{"formula": "(010) orthorhombic cadmium(II) sulfide surface", "sg": "Pmmn, #59", "case": "12.7 Å thin film", "xc": "DFT-LDA", "remark": "doubtful: it includes the strain energy of another functional's geometry", "surface energy σ [J/m²]": 0.35}
{"formula": "WPt5", "sg": "Cmmm", "case": "(100) surface, 7.8 Å film", "xc": "r²SCAN+SOC", "remark": "doubtful: it includes the strain energy of another functional's geometry", "surface energy σ [J/m²]": 2.26}
{"formula": "(100) tetragonal NbTa2Si2 surface", "sg": "P4/mbm, #127", "case": "6.7 Å thin film", "xc": "r2SCAN meta-GGA", "surface energy σ [J/m²]": 2.65}
{"formula": "(010) monoclinic NiTa2Ge surface", "sg": "P21/m, #11", "case": "7.2 Å thin film", "xc": "DFT (PBEsol)", "surface energy σ [J/m²]": 2.73}
{"formula": "(100) monoclinic CdPb4Te5 surface", "sg": "C2/m, #12", "case": "3.9 Å thin film", "xc": "vdW-DF", "remark": "doubtful: it includes the strain energy of another functional's geometry", "surface energy σ [J/m²]": 0.38}
{"formula": "In2GaAs3", "sg": "C2221", "case": "(110) surface, 5.7 Å film", "xc": "DFT (PBEsol)", "surface energy σ [J/m²]": 0.69}
{"formula": "(100) tetragonal Ba4SbTe2Br surface", "sg": "I4/mmm, #139", "case": "6.9 Å thin film", "xc": "MACE-MPA-0 (machine-learned potential)", "surface energy σ [J/m²]": 0.23}
{"formula": "LaNiAu2", "sg": "Cmcm", "case": "(001) surface, 15.0 Å film", "xc": "r2SCAN meta-GGA", "surface energy σ [J/m²]": 1.23}
{"formula": "MnFeAl", "sg": "P4/nmm", "case": "(100) surface, 4.2 Å film", "xc": "PBEsol+SOC", "surface energy σ [J/m²]": 2.68}
{"formula": "Ag2CuAl4", "sg": "Imm2", "case": "(010) surface, 7.7 Å film", "xc": "r2SCAN meta-GGA", "remark": "doubtful: the cells may differ in a second way, such as a distortion that only some of them made, so their differences needn't come from the stated change", "surface energy σ [J/m²]": 1.05}
{"formula": "(110) tetragonal Nb2Ti2CN3 surface", "sg": "P4/mmm, #123", "case": "4.3 Å thin film", "xc": "HSE06 hybrid DFT", "remark": "doubtful: it includes the strain energy of another functional's geometry", "surface energy σ [J/m²]": 1.46}
{"formula": "(110) tetragonal Zr4CN3 surface", "sg": "P4/mmm, #123", "case": "11.5 Å thin film", "xc": "HSEsol", "remark": "doubtful: it includes the strain energy of another functional's geometry", "surface energy σ [J/m²]": 1.79}